First-principles data

compound  symmetry  system  theory  ionization potential [eV]  expt.
KTlS(100)  P2₁/m, no. 11  16.7 Å thick  HSE06  3.73  -
YAgSnTe3  P21/m  (110) surface, 7.6 Å film  PBEsol  4.92  -
HgS(100)  Pmmn, no. 59  6.3 Å thick  PBEsol  5.82  HgS (phase not stated): ionisation energy 5.9 eV (photoelectric threshold)
NaIrS₂(101̄0)  P3̄m1, no. 164  12.6 Å thick  HSE06  5.17  -
AuAsO₄(100)  I4̄, no. 82  9.0 Å thick  PBEsol  7.86  -
LaBrI2  P21/m  (001) surface, 7.5 Å film  SOGGA  6.41  -
KSrBr₃(100)  Cmcm, no. 63  8.8 Å thick  vdW-DF-C09  6.03  -
In₄AlPSb₄(100)  Imm2, no. 44  8.9 Å thick  r2SCAN  4.96  -
Cs₂Pb₂STe₂(010)  C2/m, no. 12  10.5 Å thick  PBEsol  3.61  -
SiAs  -  neutral vacant Si site (site 3 of 3) in a sheet, 36-atom simulation cell  HISS+SOC  5.60  -
Lu₂TiO₅(001)  Cmcm, no. 63  5.1 Å thick  SCAN+rVV10  4.53  -
HgZn₂S₃(112̄0)  P3m1, no. 156  9.7 Å thick  LDA  5.87  -